Calculated properties

The reaction Ru(chd)(CO)3 → Ru(chd)(CO)2* + CO (Ru(chd)(CO)3 = tricarbonyl(1,3-cyclohexadiene)ruthenium) at a full inhibitor layer of (dimethylamino)trimethylsilane (bound by SiMe3(NMe2) + H* → SiC3H9* + C2H7N; 2.8 per nm²) on amorphous SiO2 with 4.1 OH per nm² (1.45 nm² cell, gas at 10 Pa) was studied in transition-state theory on HSE06-D3(BJ)//r²SCAN+rVV10 (remark: not checked against measurements; a product has no bond to the surface, and might desorb; from a constrained structure, not a true saddle; one patch of a glass that a learned potential made; the slab has a lower form; with estimated vibrations), where its log10 of the net rate per site in s⁻¹, ignoring competing reactions (150 °C) equals -20.9, its log10 of the net rate per site in s⁻¹, ignoring competing reactions (250 °C) equals -17.0 and its log10 of the net rate per site in s⁻¹, ignoring competing reactions (350 °C) equals -14.3.